Calculated properties

Crystal  Space group  Theory  Remark  Mixing energy relative to Cd$_{5}$HgSeTe$_{5}$ and Cd$_{5}$HgSTe$_{5}$ in the Cm structure [meV atom⁻¹]
Cd10Hg2SeSTe10  P1  optB88-vdW  doubtful: it includes the strain energy of another functional's geometry  -0.278